Zr2NbVO8F2 in Cm
functional: HSE06
computed band gap: 4.62 eV

Ba₂FeTaO₆ in #225, neutral Fe vacancy, 40-atom supercell, referenced to the pure elements
functional: r²SCAN+rVV10
remark: not the ground state
defect formation energy: 8.42 eV

HfZr₂TiS₈ in #6, 2D form, N = 2 layers
functional: r²SCAN+rVV10
ionization potential: 6.56 eV

Zr4TiN5 in R-3m, Hf substituting for Zr (site 2 of 2), 8.33% Hf
functional: PBEsol
density of states within about 0.4 eV of the Fermi level: 0.348 states/eV per atom

HgZn2S2Te in P3m1
functional: r2SCAN
lattice constant a: 4.077 Å
lattice constant c: 20.38 Å

Sn3S4Se2, neutral Sn vacancy in a sheet, 36-atom cell
functional: MS-PBEl
remark: doubtful
electron affinity: 4.87 eV

HgZn₃S₂Se₂ in #156
functional: HSE06
lattice constant a: 4.006 Å
lattice constant c: 26.45 Å

TiZn₃ in #194, (0001) facet, 8.5 Å thick film
functional: vdW-DF-C09
density of states within about 0.2 eV of the Fermi level: 0.861 states/eV per atom